Computed values

ωB97M-V//ωB97X-D3(BJ) predicts that the gas-phase dissociative electron attachment e⁻ + MoOCl(OiPr) → MoO(OiPr)⁻ + Cl (remark: not checked against measurements) has a thermodynamic threshold energy at 0 K of 3.32 eV.
DFT-r2SCAN predicts that the 30° Shockley partial dislocation on the basal plane in hexagonal gallium(III) nitride (P63mc) (Burgers vector 1/3⟨1-100⟩, line along ⟨11-20⟩, glide plane (0001), core structure: Ga core: glide set, with its core atoms paired along the line; N core: glide set, unreconstructed, dipole array with cores 15 Å apart) (remark: not checked against measurements; the cell has little or no gap, so it may not be converged) has a minimum bond angle at the Ga core of 89 ° and a maximum bond angle at the Ga core of 126 °.
DFT-HSE06 predicts that a H–vacancy defect pair (H_i–V_N) in β-trisilicon tetranitride (P63/m) (charge -3, spin 1/2, on the N site with 3 Si at a mean 1.74 Å, about Cs symmetry, nucleus: N with 3 Si at 1.68 to 1.96 Å, 1.96 Å from the atom with the most spin, mean of 2 alike) has an isotropic part of the nitrogen-14 hyperfine tensor of 11.0 MHz, a nitrogen-14 anisotropic hyperfine parameter (A∥ − a)/2 of 0.97 MHz, a quadrupolar coupling constant C_Q for nitrogen-14 of -2.00 MHz, a nuclear quadrupole coupling asymmetry η of 0.09, an atomic spin population (Voronoi partitioning) of 0.023 electrons and an integrated s spin density inside the atomic PAW sphere of 0.004 electrons.
a collision-limit estimate on r2SCAN-D4//PBE0-D3(BJ) gives the gas-phase reaction SiH3(CF3) → SiH3 + CF3 (remark: not checked against measurements) a common logarithm of an upper bound on the high-pressure-limit rate constant in s⁻¹ at 200 °C of -17.0, a common logarithm of an upper bound on the high-pressure-limit rate constant in s⁻¹ at 300 °C of -10.8 and a common logarithm of an upper bound on the high-pressure-limit rate constant in s⁻¹ at 400 °C of -6.5.